Simulation summary

- F-terminated Si(100)-(2×1), one F per dimer atom, etch step (*Si)2(*SiF)SiF + H(g) → (*Si)2SiHF + *SiF• (H• breaking the Si-Si dimer bond), surface unit cell of 1.18 nm²: HSE06-D3(BJ)//r2SCAN+rVV10 (remark: not checked against measurements) E(product) − E(separated reactants) -1.37 eV
- amorphous SiO2 with 4.1 OH per nm², reaction [C2H3O2]* + Zr(NMe2)4 → NMe2* + [C2H3O2]Zr(NMe2)3 (Zr(NMe2)4 = tetrakis(dimethylamido)zirconium) at a full inhibitor layer of acetic acid (bound by AcOH + OH* → C2H3O2* + H2O; 3.4 per nm²), less one molecule per cell,, 1.45 nm² cell: optB88-vdW//r2SCAN+rVV10 (remark: not checked against measurements; one patch of a glass that a learned potential made; the slab has a lower form) reaction energy from the separated reactants to the adsorbed products -1.24 eV, reaction energy from the separated reactants to the separated products -0.69 eV
- the reaction PO* → O* + P* on Ni-terminated δ-Ni2Si(100) (axes b < a < c): rev-vdW-DF2 (remark: not checked against measurements; the surface itself rearranges) reaction energy at infinite separation of the adsorbed species -0.59 eV
- decomposition of adsorbed Al(CH3CH(CH3)O)Cl2 to adsorbed AlCl2 and CH3CH(CH3)O on aluminum-terminated Al3Ti(110): optB88-vdW//rev-vdW-DF2 (remark: this method puts whole depositions too far uphill) reaction energy at infinite separation of the adsorbed species 0.55 eV
- the reaction TiBr4* + SiH3* → TiBr3* + SiH3Br* on Si-terminated TiSi(210) (axes b < c < a): RPBE//rev-vdW-DF2 (remark: this method puts whole depositions too far uphill) reaction energy at infinite separation of the adsorbed species -0.29 eV
- the reaction C2H5* → CH3* + CH2* on N-terminated ε-TaN(10-11): rev-vdW-DF2 (remark: not checked against measurements) reaction energy at infinite separation of the adsorbed species -0.38 eV
- cleavage of the Al–N(CH$_{3}$)$_{2}$ bond in Al(N(CH$_{3}$)$_{2}$)(acac)* to form Al(acac)* and N(CH$_{3}$)$_{2}$* on Al/Sc-terminated Al$_{3}$Sc(111), acac: acetylacetonate: r2SCAN+rVV10//rev-vdW-DF2 (remark: this method puts whole depositions too far uphill) reaction energy at infinite separation of the adsorbed species 0.58 eV
- amorphous Ta3N5, reaction Ta-N + HF → Ta-F + H-N of one molecule with one Ta-N bond, at one 2.07 Å bond picked as typical, with the attacked Ta bonded to 5 N, and the leaving N to 3 Ta at angles of 103° and 121° to the bond: r2SCAN+rVV10 (remark: this method missed its lab check on reaction energies; a learned potential made the glass; other bonds change too; the search is unsure in glasses with a metal; the molecule splits at another bond first; the attacked bond doesn't fully break) reaction energy relative to the gas-phase molecule and the pristine glass (negative = exothermic) -0.71 eV